GGA-PBEsol gives VWN2 (space group Pmm2) (at 10 GPa) a cell length a of 2.727 Å, a b-axis lattice constant of 2.775 Å, a cell parameter along the c axis of 4.781 Å, a density of 12.06 g/cc, a ⟨d$_{NN}$⟩ of 2.088 Å and a minimum distance from W to its nearest neighbors of 2.108 Å. GGA-PBEsol gives trigonal In$_2$GaP$_3$ (space group P3m1) (+0.75% uniaxial strain along [0001]) a volume per atom of 23.7 Å^3/atom. r2SCAN meta-GGA gives rock-salt CaTe (space group Fm-3m) (+2% uniaxial strain along [001], other dimensions held) (remark: without LO-TO splitting) a top zone-centre optical mode of 160 cm-1. r2SCAN meta-GGA gives monoclinic Mg$_4$ZrSnO$_8$ (space group P2/m) (+4.5% biaxial strain in the (001) plane) an elastic strain energy of 34.49 meV atom⁻¹ and a half-trace of the in-plane stress tensor (compression negative) of 9.599 GPa. GGA-PBE gives orthorhombic MgZn$_3$Se$_4$ (space group Pmm2) a conduction-band effective mass of 0.12 m₀. GGA-PBEsol gives a sheet of Sc2Se3 an EA of 4.56 eV. HSE06@PBE predicts that orthorhombic HgCl$_2$ (space group Pnma) (on the lattice of PbCl2) has a calculated VBM–CBM gap of 2.01 eV. Experimentally, unstrained HgCl2 (Pnma) has a band gap of 4.4 eV. GGA-PBE predicts that hexagonal Ru$_5$Pt (space group P$\bar{6}$m2) (remark: without LO-TO splitting) has a top zone-centre optical mode of 258 cm-1. GGA-PBE gives orthorhombic Sn$_2$GeSiO$_8$ (space group Pmmm) (+3% shear strain between [010] and [100]) a calculated E$_g$^dir of 1.168 eV. GFN1-xTB (tight binding) predicts that hexagonal WS$_2$ (space group P6$_3$/mmc) (at 2 GPa) has a calculated VBM–CBM gap of 1.73 eV. As measured, WS2 (layer-type, P63/mmc) at ambient pressure has a band gap of 1.35 eV. GGA-PBEsol gives B33 CuZr a density of 7.588 g/cc, a ⟨d$_{NN}$⟩ of 2.617 Å, a cell length a of 3.189 Å, a b-axis lattice constant of 10.41 Å, a cell parameter along the c axis of 4.082 Å and a min. NN distance for Cu of 2.507 Å. When CuZr (amorphous) is measured, the density is 7.3 g/cm³ (melt-spun metallic glass ribbon). r²SCAN+rVV10 predicts that a two-dimensional structure of HfWSe$_2$Te$_2$ (remark: doubtful) has a workfunction of 5.03 eV. GGA-PBEsol gives RuPtNiSi6 (space group Imm2) a volume per atom of 14.5 Å^3/atom. MACE-MPA-0 (machine-learned potential) predicts that rhombohedral In$_2$Ga$_3$Sb$_5$ (space group R3m) has a Voigt–Reuss–Hill shear modulus of 21.44 GPa, a Hill-averaged Young's modulus of 55.55 GPa, a single-crystal elastic constant C11 of 79.14 GPa, a single-crystal elastic constant C12 of 29.63 GPa, a single-crystal elastic constant C13 of 25.55 GPa and a single-crystal elastic constant C33 of 87.51 GPa. PBE+D3(BJ) gives ZrSSe (space group P-6m2) a density of 4.919 g/cc, a ⟨d$_{NN}$⟩ of 2.636 Å, a cell length a of 3.594 Å and an average distance from the Zr site to its 6 nearest neighbors of 2.636 Å. rev-vdW-DF2 gives tetragonal InFePI (space group P4mm) an electronic density of states near the Fermi level (within about 0.2 eV) of 0.840 states/eV per atom, a mean Fermi speed of 3.461 10⁵ m/s, a spin polarization near E$_F$ of -20.29 % and a largest on-site spin moment of 1.513 μ_B.